DFT results

compound, space group, case, theory, remark, result
Sc3NO3, P21/m, "Cl substituting for O (site 3 of 3), 1 in 12", DFT (LDA), doubtful: it includes the strain energy of another functional's geometry, energy of substitution 4.45 eV
CuRh3Sc4, P4/mmm, "neutral Cu on the Sc site (14-fold site), 32-atom supercell, referenced to the pure elements", DFT-r2SCAN, -, defect formation energy 1.66 eV
IrTaSi, Pnma, "(001) slab, 3.6 Å thick", r²SCAN+D3(BJ), -, average DOS within approximately ±0.2 eV of the Fermi level 0.958 states/eV per atom
Ti2CPb, C2/m, -, DFT-PBEsol, -, bulk modulus K 126 GPa
C49 ZrSi2, -, "(100) slab, 5.5 Å thick", DFT-HSE06, doubtful: it includes the strain energy of another functional's geometry, surface energy σ 2.21 J m⁻²
Mo3WNb, I4mm, "(100) slab, 6.3 Å thick", r²SCAN+SOC, -, work function φ 3.96 eV
MgAl2Se4, P-42m, "S substituting for Se, 1 in 16", DFT-HSE06, -, energy of substitution -0.32 eV
Cu5Sc, F-43m, "Ta-for-Sc substitution, 1/4 substitution", DFT-r2SCAN, -, energy of substitution 1.54 eV
FeCa4O5, I4/m, -, DFT-r2SCAN, -, unit-cell parameter a 7.392 Å; unit cell dimension c 4.723 Å; ρ 3.811 g/cm³; mean distance to the closest neighbouring atom 2.268 Å; min. internuclear distance 2.234 Å
Ba2Pd6AlB, C2/m, "neutral Pd vacancy, 30-atom cell", r²SCAN+rVV10, -, average DOS within approximately ±0.4 eV of the Fermi level 0.384 states/eV per atom
Mg4Ca3Ge4, C2/m, "neutral vacancy on the Ca sublattice (13-fold site), 33-atom supercell, referenced to the pure elements", DFT-PBEsol, -, defect formation energy 2.06 eV
AuSrP, P6_3/mmc, "Ni-for-Au substitution, 1/8 substitution", DFT-PBEsol, -, energy of substitution 0.11 eV
GaGe2Sb, I-42d, "neutral vacancy on the Ge sublattice, 32-atom supercell, referenced to the pure elements", DFT-HSE06, doubtful: it includes the strain energy of another functional's geometry, defect formation energy 1.20 eV
Al2Pd8Sb, C2/m, "(100) slab, 13.2 Å thick", HSE03, doubtful: it includes the strain energy of another functional's geometry, surface energy σ 1.54 J m⁻²
ordered Hf0.5Zr0.5TaGe, I4mm, "neutral vacancy on the Zr sublattice, 30-atom supercell", DFT-PBEsol, -, average DOS within approximately ±0.4 eV of the Fermi level 0.585 states/eV per atom
AgPt9Mg2, P4/mmm, "Sn-for-Mg substitution, 1/8 substitution", DFT-r2SCAN, -, unit-cell parameter a 3.947 Å; unit cell dimension c 11.87 Å; average distance from the dopant site to its 12 nearest neighbors 2.808 Å; atomic volume change ΔΩ/Ω0 0.633 %